Computed values

* Ga7PAs4Sb2 (R3m, #160): PET-MAD-S 1.6 (machine-learned potential) bulk modulus 60 GPa
* Gd6As2P3Te (C2/m, #12): PBEsol bulk modulus 80 GPa
* BaSrScFeO6 (F-43m): r2SCAN (remark: not the ground state) bulk modulus 163 GPa
* Mn15Co (Cmmm): PBEsol (remark: doubtful) bulk modulus 121 GPa
* VNi7 (P-6m2, #187), keeping the HfNi7 lattice: MACE-MPA-0 (machine-learned potential) bulk modulus 139 GPa
* ZnHfNbC (P2/m, #10): PBEsol bulk modulus 150 GPa
* FeCo5Li2 (I4/mmm, #139): MACE-MPA-0 (machine-learned potential) bulk modulus 92 GPa
* ScCuOS (R-3m, #166): SevenNet-0 (machine-learned potential) bulk modulus 108 GPa
* ScCr5 (C2/m, #12), keeping the ScMo5 lattice: r2SCAN (remark: doubtful) bulk modulus 55 GPa
* W5V2 (I4/mmm, #139): PET-OMat-S (machine-learned potential) bulk modulus 259 GPa
* VIr4Fe3 (I4/mmm, #139): PBEsol (remark: not the ground state; doubtful: it relaxed to a cell whose proportions differ from the given one's by over 8%) bulk modulus 262 GPa
* ZrIrCuIn (F-43m, #216): vdW-DF-C09 bulk modulus 173 GPa
* KGaBiH (P3m1, #156): PET-OMat-S (machine-learned potential) bulk modulus 20 GPa
* Ce2PdRh5B2 (I4/mmm, #139): MACE-MPA-0 (machine-learned potential) bulk modulus 184 GPa
* Ba2CdO3 (I4/mmm, #139): PBEsol bulk modulus 65 GPa
* Cd3Hg2ZnTe6 (P3m1): r2SCAN bulk modulus 41 GPa
* Fe7Pt3PdNi3 (P4mm, #99): PET-OMat-S (machine-learned potential) bulk modulus 177 GPa
* Zr3CrN4 (R-3m): SevenNet-0 (machine-learned potential) bulk modulus 225 GPa
* KMg4As3 (P4/mmm, #123): PET-OMat-S (machine-learned potential) bulk modulus 26 GPa
* Ca3LaPd4 (P4/mmm, #123): MACE-MPA-0 (machine-learned potential) bulk modulus 56 GPa
* Cd3Be2STe4 (Cm): PBEsol bulk modulus 50 GPa
* ordered Cd0.25Zn0.75Se0.75Te0.25 (Imm2, #44): Stillinger-Weber (force field) bulk modulus 66 GPa
* CaPdAgSi2 (I-4m2): PET-OMat-S (machine-learned potential) bulk modulus 92 GPa
* LaRu2Ga (Cmcm): PET-MAD-S 1.6 (machine-learned potential) (remark: doubtful: it relaxed to a cell whose proportions differ from the given one's by over 8%) bulk modulus 113 GPa
* Li2CdSnS4 (I-42m, #121): PBEsol bulk modulus 41 GPa
* Cu2HgSiSeTe3 (Cc): PET-MAD-S 1.6 (machine-learned potential) bulk modulus 48 GPa
* Zn3Hg3Se5Te (P3m1, #156): MACE-MPA-0 (machine-learned potential) bulk modulus 44 GPa
* MgGa2Se4 (P-42m): PBEsol bulk modulus 41 GPa
* Co3IrNi2 (P2/m, #10): PBEsol bulk modulus 252 GPa
* CdZn4Se3Te2 (Cm): PBEsol bulk modulus 55 GPa
* ScOs2 (Fd-3m), on the lattice of NpOs2: LDA bulk modulus 210 GPa
* Hf2OsAl3 (P63/mmc, #194): optPBE-vdW bulk modulus 155 GPa